Simulation summary

1. Fe6RhPd in Cmmm: r²SCAN wavelength (dip in reflectance) 440 nm, reflectance (dip in reflectance) 52 %